Simulation summary

## Mn2FeCo intermetallic [No. 119], (100) face, slab thickness = 5.2 Å
GGA-PBEsol results
remark: doubtful
work function: 4.7 eV

## V3Si2 [P4/mbm], (100) surface, 9.5 Å film
MS1 results
work function: 4.4 eV

## Pt5In intermetallic, (010)-cut slab, ~12 Å thick, outermost Pt replaced by Ag
mTASK results
work function: 3.4 eV

## Ca2YGa6 intermetallic, (10-10)-cut slab, film thickness ca. 13 Å, Miller–Bravais indices {11-20} in the hexagonal parent, Cd substitution at the outermost Ca positions
GGA-PBEsol results
work function: 4.6 eV

## AlCu intermetallic, (010)-cut slab, about 8 Å thick, orientation given in the ordered crystal's axes, with indium in place of the outermost aluminum
optB86b-vdW results
work function: 4.4 eV

## Pd2Au3In8 [Cmmm], (100) surface, 9.2 Å film
GGA-PBEsol results
work function: 4.2 eV

## lanthanum aluminum telluride (La6AlTe2) [No. 189], (10-10) face, slab thickness = 14.9 Å
HISS results
work function: 3.0 eV

## Nb5Ru6Pt [Immm], (001) surface, 12.7 Å film
HSE results
work function: 4.6 eV

## MgPd2 [Pnma], (001) surface, 12.2 Å film
HISS results
work function: 4.1 eV

## Ta2Cr intermetallic [No. 139], (001) face, slab thickness = 14.5 Å
r2SCAN+rVV10 results
work function: 4.3 eV

## Pt2NiCu5 intermetallic [No. 160], (11-20) face, slab thickness = 5.3 Å
GGA-PBEsol results
work function: 4.8 eV

## cobalt platinum selenide (CoPt3Se8) [No. 166], 2D form, 1L
r2SCAN+rVV10 results
work function: 5.8 eV

## NiTi intermetallic [No. 11], (001) face, slab thickness = 18.6 Å
r²SCAN results
work function: 4.0 eV

## (110) B2 ScZn surface, slab thickness = 4.7 Å
r2SCAN+D3(BJ)-ATM results
work function: 3.7 eV

## Mg5MnPt6 intermetallic [No. 71], (001) face, slab thickness = 18.7 Å
r²SCAN results
work function: 4.1 eV

## CoCu [R-3m], (11-20) surface, 7.4 Å film
GGA-PBEsol results
work function: 4.5 eV

## Sc5ZrRu6 intermetallic [No. 71], (001) face, slab thickness = 20.2 Å
r²SCAN results
work function: 4.1 eV

## Ta2W2Mo intermetallic [No. 166], (11-20) face, slab thickness = 9.0 Å
r2SCAN+SOC results
work function: 4.8 eV

## yttrium platinum silicide (Y2PtSi) [No. 38], (010) face, slab thickness = 5.9 Å
rev-vdW-DF2 results
work function: 3.8 eV

## BaAl2Si2 [I4/mmm], (101) surface, 8.0 Å film
DFT-LDA results
work function: 4.1 eV

## Cu3Al4 intermetallic [No. 160], (11-20) face, slab thickness = 6.8 Å
DFT-LDA results
work function: 4.4 eV

## tungsten rhenium sulfide (WReS4) [No. 8], 2D form, 1L
DFT-LDA results
work function: 4.5 eV

## Ti4Mo3 intermetallic, (10-11)-cut slab, thickness ≈ 11 Å, indexed as {433} in the underlying cubic cell, Ta substituted for the outermost Ti
r²SCAN results
work function: 3.5 eV

## Au3Cu2 intermetallic [No. 12], (001) face, slab thickness = 13.4 Å
vdW-DF-cx results
work function: 5.0 eV